We ran HSE06 on r²SCAN geometries on an In atom (bonded to 5 O; 3.88 Å from the defect) at an O vacancy holding one H (charge +1; as H on metal; the missing O was bonded to 1 In, 1 Ga and 1 Zn; nearest metals Ga at 1.7 Å, Zn at 1.9 Å, In at 2.9 Å, Zn at 3.5 Å and Ga at 3.5 Å) in a-In–Ga–Zn–O with cation ratio In:Ga:Zn = 1:2:1 (remark: such values missed their lab check, which had only other elements; a learned potential made the glass; includes a lasting rearrangement of the glass) and found that its quadrupole coupling C_Q of ¹¹⁵In is 236 MHz.
We ran HSE06 on r²SCAN+rVV10 geometries on the monoclinic (P21/c) phase of HfO2 doped with Zr at 25% of cation sites in a planar arrangement filling adjacent cation layers in sequence, perpendicular to the polar phase's c axis (stress-free, Hf24Zr8O64 cell) (remark: not checked against measurements) and found that its highest filled level relative to the polar Pca21 phase's (aligned at the anions) is 0.03 eV and its lowest empty level relative to the polar Pca21 phase's (aligned at the anions) is -0.20 eV.
When the etch step (*Ge)(*GeH)2GeF + HF(g) + NH3(g) → (*Ge)(*GeH)GeF2 + *GeH2 + NH3(g) (HF breaking the Ge-Ge chain bond, with NH3 as the proton's relay) on Ge(110) surface with each topmost Ge atom bonded to one H atom (1.36 nm² cell) is calculated with RPBE//r²SCAN+rVV10 (remark: r2SCAN+rVV10 missed its lab check on barriers), the activation barrier (from the adsorbed state) is 2.47 eV, the transition-state energy (relative to the separated reactants) is 1.98 eV and the reverse barrier (from the adsorbed products) is 0.94 eV.
When gaseous As(vinyl) (name: vinylarsenic) is calculated with ωB97X-D3(BJ), the Hirshfeld charge on the As atom is 0.08 e, the Hirshfeld charge on the vinyl ligand is -0.08 e, the Hirshfeld spin population on the As atom is 1.73 and the Hirshfeld spin population on the vinyl ligand is 0.27.
When HCl(ads) + O(ads) → OH(ads) + Cl(ads) on Co/Si-terminated CoSi2(110) is calculated with optB88-vdW//rev-vdW-DF2 (remark: not checked against measurements), the reaction energy (each species adsorbed separately) is -0.46 eV.
When Fe incorporated on the Ni sublattice in NiSi (nickel monosilicide) in Pnma, no. 62 is calculated with RPBE (remark: not checked against measurements), the formation energy relative to that of Fe's most stable site (extreme Ni-rich limit, where a native defect costs no energy) is 0.00 eV, the formation energy relative to that of Fe's most stable site (extreme Si-rich limit, where a native defect costs no energy) is 0.00 eV and the formation energy relative to that of Fe's most stable site (chemical potentials midway between their two extremes) is 0.00 eV.
When polar Pca2₁ ZrO2 with cation-site Sc and anion-site Cl fractions of 3.12% and 1.56% respectively (stress-free, one quasi-random Zr31ScO63Cl cell, single domain, axis 1 the long one and 3 along the polarization as counted from fluorite) is calculated with LDA (remark: not checked against measurements), the piezoelectric constant d33 is -3.8 pm/V, the piezoelectric constant d31 is -0.9 pm/V, the piezoelectric constant d32 is -3.0 pm/V, the piezoelectric constant d15 is -2.4 pm/V, the piezoelectric constant d24 is 8.9 pm/V and the piezoelectric constant d33,f of a clamped film (along c) is -5.14 pm/V.
When an isolated Bi atom adsorbed on the bare Ta termination of θ-TaN(0001) is calculated with transition-state theory on r²SCAN+rVV10 with rev-vdW-DF2's prefactor (remark: this method missed its lab check on barriers; the slab's magnetism may be an artefact), the rate per path of hopping in the easiest direction (25 °C) is 220000 s⁻¹, the rate per path of hopping in the easiest direction (100 °C) is 5.3e+06 s⁻¹, the rate per path of hopping in the easiest direction (250 °C) is 2e+08 s⁻¹ and the rate per path of hopping in the easiest direction (400 °C) is 1.5e+09 s⁻¹.